dissociative electron ionisation of isolated Sc(OH) (products: Sc, OH⁺, 2 e⁻) by CCSD(T)//ωB97X-D3(BJ) (remark: not checked against measurements) => thermodynamic threshold (T = 0 K) 18.04 eV